{"compound": "C10H4N4S4", "space_group": "P21/c", "method": "r2SCAN", "remark": "doubtful", "hole eff. mass (directional harmonic avg.) [m_e]": 1.140}
{"compound": "BaAs2O6", "space_group": "C2/c, no. 15", "method": "r2SCAN", "CBM effective mass [m_e]": 0.50}
{"compound": "GaAlAu4", "space_group": "Pmc21, no. 26", "method": "HSEsol", "calculated band gap [eV]": 0.00}
{"compound": "Co2UGe2", "space_group": "I4/mmm, no. 139", "system": "+2.4% biaxial strain in the (001) plane", "method": "OFR2", "remark": "doubtful: the run may have ended in a false, metastable or unconverged electronic or spin state", "DOS near EF (about ±0.2 eV) [states/eV per atom]": 0.771, "spin polarization ratio near the Fermi energy [%]": 20.61, "maximum atom-resolved spin moment [μB]": 2.036}
{"compound": "ScYGe", "space_group": "I4/mmm, no. 139", "method": "PET-OMat-S (machine-learned potential)", "remark": "without LO-TO splitting", "highest optical phonon frequency at Γ [1/cm]": 241}
{"compound": "W2S2SeTe", "system": "2D slab", "method": "TASK", "calculated direct gap Eg,dir [eV]": 1.657}
{"compound": "SnGe4Se5", "space_group": "Immm, no. 71", "method": "LAK", "remark": "doubtful: it includes the strain energy of another functional's geometry", "ΔHf [eV per atom]": -0.05}
{"compound": "Pd2MgSrSi2", "space_group": "P-3m1, no. 164", "method": "HSE06", "calculated band gap [eV]": 0.00}
{"compound": "Cd2Hg2ZnSe5", "space_group": "I-4m2", "system": "+2% uniaxial strain along [001]", "method": "B1WC", "calculated direct gap Eg,dir [eV]": 0.616}
{"compound": "ZnN6", "space_group": "C2, no. 5", "system": "at 4 GPa", "method": "r2SCAN", "hole eff. mass (directional harmonic avg.) [m_e]": 2.880, "median optical transition energy [eV]": 6.184}
{"compound": "Li3SbO4", "space_group": "I4/mmm, no. 139", "system": "on the lattice of Li3UO4", "method": "TM", "CBM effective mass [m_e]": 0.50}
{"compound": "MoWTa6", "space_group": "I4/mmm, no. 139", "system": "+1% biaxial strain in the (110) plane, other dimensions held", "method": "PET-OMAD-S (machine-learned potential)", "elastic strain energy [meV per atom]": 4.308, "avg. in-plane stress (+ = tension) [GPa]": 3.980}
{"compound": "Ag3Co6Ru", "space_group": "P3m1, no. 156", "method": "LDA", "DOS near EF (about ±0.2 eV) [states/eV per atom]": 0.872, "spin polarization ratio near the Fermi energy [%]": -33.74, "maximum atom-resolved spin moment [μB]": 1.611}
{"compound": "Al2ZnO4 spinel", "system": "+1.5% shear strain between [001] and [110]", "method": "GLLB-SC", "CBM effective mass [m_e]": 0.40}
{"compound": "Ni4PtCoMn4", "space_group": "P4/m, no. 83", "method": "PBEsol", "remark": "not the ground state", "elastic stiffness coefficient c11 [GPa]": 263.0, "elastic stiffness coefficient c12 [GPa]": 105.3, "elastic stiffness coefficient c13 [GPa]": 149.7, "elastic stiffness coefficient c33 [GPa]": 297.5, "elastic stiffness coefficient c44 [GPa]": 125.1, "Poisson's ratio νH in the Hill approximation": 0.281}
{"compound": "In2Sc6N", "space_group": "Fm-3m, no. 225", "method": "r2SCAN", "B0 [GPa]": 80}